At the r²SCAN level, an In atom (neighbours O at 2.07, 2.12, 2.18 and 2.34 Å; nearest metal Ga at 3.28 Å; 2.12 Å from the defect) with the most spin in its sphere at an O vacancy holding one H (charge 0; as H on metal; the missing O was bonded to 4 In; nearest metals In at 2.1 Å, In at 2.2 Å, In at 2.6 Å, In at 2.7 Å and Ga at 3.6 Å) in InGaZnO4 (amorphous, low density, 5.53 g/cm³) (remark: not checked against measurements; a learned potential made the glass; this method's Ga and In couplings were 30 to 70% too small in two measured radicals; the isotropic part lacks core polarization; this form is never the stable one in HSE06) shows an isotropic ¹¹⁵In hyperfine coupling of 2727 MHz, a principal ¹¹⁵In hyperfine value (smallest in size) of 2638 MHz, a principal ¹¹⁵In hyperfine value (middle in size) of 2642 MHz and a principal ¹¹⁵In hyperfine value (largest in size) of 2902 MHz.